Computed values

Formula & Space group & Case & Theory & Surface energy [J/m²] \\
\hline
Co3GaPb2 & P6/mmm & (0001) surface & DFT-r2SCAN & 0.49 \\
Na2Ag4In3(10-10) & P-3m1 & - & DFT-r2SCAN & 0.47 \\